Simulation summary

Si2COS (Cc, no. 9), -2.4% uniaxial strain along [010] by DFT-PBEsol (remark: doubtful) => electron effective mass m* 0.60 m_e
HfSiO4 (F-43m) by DFT-r2SCAN (remark: doubtful) => harmonic mean of the directional hole effective masses 1.984 m_e
W4Se5Te3 (P3m1, no. 156), -1.5% uniaxial strain along [1-100], other dimensions held by PBE+D3(BJ) => harmonic mean of the directional hole effective masses 1.057 m_e, energy difference ΔE with respect to the unstrained lattice 3.046 meV atom⁻¹, uniaxial normal stress (compression negative) -2.910 GPa
Li2FeO2 (Immm) by BLYP => density of electronic states g(E) within roughly 0.2 eV on either side of the Fermi level 0.291 states/eV per atom, spin polarisation near the Fermi level -100 %, max. atomic spin moment ms 1.863 μB
Co7Ge4 (P-6m2, no. 187), +1.5% biaxial strain in the (0001) plane, other dimensions held by SevenNet-0 (machine-learned potential) => energy difference ΔE with respect to the unstrained lattice 6.640 meV atom⁻¹, average in-plane stress (tensile positive) 5.530 GPa
TaRuO4 (Cmmm, no. 65) by DFT-r2SCAN => density of electronic states g(E) within roughly 0.2 eV on either side of the Fermi level 0.404 states/eV per atom, spin polarisation near the Fermi level -79.56 %, max. atomic spin moment ms 0.595 μB
MoWS4, isolated sheet, +1.6% uniaxial strain along a shortest lattice vector by Stillinger-Weber (force field) => lowest zone-center optical phonon frequency (negative if imaginary) 141.8 cm^-1
Mo3NbSe8 (Pmm2, no. 25), +3% uniaxial strain along [001] by r²SCAN+D3(BJ) (remark: doubtful) => density of electronic states g(E) within roughly 0.4 eV on either side of the Fermi level 0.252 states/eV per atom